Computed values

| Compound | Space group | Theory | Energy of mixing from PbB2Se4 and PbB2S4 in the I422 structure [meV/atom] |
|---|---|---|---|
| PbB$_2$Se$_3$S | #5 | RPA@r2SCAN | 6.933 |